Computed values

alpha-chromium(III) oxyhydroxide in R3m by spin-polarised G₀W₀@r²SCAN (with PBEsol+U's spin-orbit coupling added) => CBM spin splitting (G0W0+SOC, r²SCAN starting point) 0.00 eV, G0W0 quasiparticle band gap including spin-orbit coupling (r2SCAN starting point) 4.31 eV, spin-orbit-corrected offset of the lowest empty d level above E_C in single-shot GW starting from r2SCAN 0.00 eV